Simulation summary

| crystal | system | functional | remark | electron affinity from the bulk band edge for the surface with the higher vacuum level [eV] | E_vac − E_CBM(bulk) at the face with the lower vacuum level [eV] |
|---|---|---|---|---|---|
| a free-standing (110) film of 8 cation layers cut from monoclinic (P21/c) Hf0.5Zr0.5O2 | Hf and Zr in alternate planes, with 1 HCl taken up on each face per 38 Å² cell | one-shot HSE06 on r2SCAN+rVV10 orbitals and geometries | not checked against measurements; sensitive to the arrangement of H; the k-mesh can miss a band edge | 3.44 | 3.32 |